{"formula": "rhombohedral Nb6FePb2O18", "sg": "R3, rhombohedral", "xc": "r2SCAN", "calculated gap between filled and empty bands at the mesh's k-points, which can be wider than the band gap (0 if under 0.1 eV) [eV]": 1.20}
{"formula": "K2Fe2Sn2O7", "sg": "P-1", "xc": "PBE+U", "calculated gap between filled and empty bands at the mesh's k-points, which can be wider than the band gap (0 if under 0.1 eV) [eV]": 2.45}
{"formula": "orthorhombic Ti2Co2O7", "sg": "Fdd2, orthorhombic", "xc": "PBE+U", "calculated gap between filled and empty bands at the mesh's k-points, which can be wider than the band gap (0 if under 0.1 eV) [eV]": 1.23}
{"formula": "CaFe3V4O12", "sg": "C2/m", "xc": "r2SCAN", "calculated gap between filled and empty bands at the mesh's k-points, which can be wider than the band gap (0 if under 0.1 eV) [eV]": 0.00}